Computed values

Task: estimate the r²SCANh result for HfSn₃S₃Se₅ [P3m1].
Answer: absorption edge at α = 10 μm⁻¹ 2.567 eV, R at 589 nm 28.61 %, n(589 nm) 3.299, optical constant k at λ = 589 nm 0.051, n(193 nm) 2.524 and optical constant k at λ = 193 nm 2.188

Task: estimate the DFT (PBEsol) result for Al₂HgO₄ [P-42m].
Answer: CBM effective mass 0.28 mₑ